Simulation summary

## Mo2VSe6 (Cm, No. 8), 2D slab, 1 ML
rVV10 results
cleaving energy: 0.48 J/m²

## YSI (Pmmn, No. 59), 2D slab, 1 ML
rVV10 results
cleaving energy: 0.26 J/m²

## Sn2PtS6 (C2/m, No. 12), 2D slab, 1 ML
HSE06+D3 results
cleaving energy: 0.24 J/m²

## ZrICl (C2/m, No. 12), 2D slab, thickness of 2 layers
HSE06+D3 results
cleaving energy: 0.21 J/m²

## ordered GeSe0.5Te0.5 (Pmc21, No. 26), 2D slab, 1 ML
rev-vdW-DF2 results
cleaving energy: 0.40 J/m²

## MnAlTe4 (P2/m, No. 10), 2D slab, 1 ML
r2SCAN+rVV10 results
cleaving energy: 0.38 J/m²

## CaMgP2Se6 (R3, No. 146), 2D slab, thickness of 4 layers
HSE06+D3 results
cleaving energy: 0.19 J/m²

## Hf2SnSe6 (C2/m), sheet, 1 layer
r2SCAN+D3(BJ) results
cleaving energy: 0.31 J/m²